When Ge replacing Ga (Ge_Ga) in zinc gallium selenide [P-42m] (1 out of 8) is calculated with r2SCAN, the lattice constant a is 5.495 Å, the lattice constant c is 5.626 Å, the mean distance from the doped site to its 4 nearest neighbours is 2.545 Å and the change in volume per atom is 1.133 %.